Computed values

A N atom occupying a C lattice site (NC) (site 2 of 5) in SiC (silicon carbide) in P3m1 (1 in 20) was studied in DFT-PBE, where its unit cell dimension a equals 3.090 Å, its cell length c equals 12.62 Å, its average of the 4 shortest interatomic distances from the doping site equals 1.927 Å and its volume change per atom equals -0.561 %.